First-principles data

The bound He–vacancy pair, with the vacancy on the Al site, in Ti<sub>2</sub>AlC in P6<sub>3</sub>/mmc (He coordinated by 3 Ti) was studied in r2SCAN, where its He vibrational energy ħω (lowest of three modes, frozen host lattice) equals 34 meV, its He LVM energy (middle of 3 modes, fixed host) equals 34 meV and its vibrational quantum hν of He in a rigid host (stiffest of three modes) equals 47 meV.

He interstitial migration in vanadium disilicide in P6<sub>2</sub>22 (highest saddle point along the three-dimensional migration path, He adjacent to 1 V and 2 Si) was studied in r2SCAN, where its energy ħω of the lower of the two He modes transverse to the diffusion path (frozen lattice) equals 75 meV and its vibrational quantum of He for the higher of two modes orthogonal to the reaction coordinate (rigid host) equals 122 meV.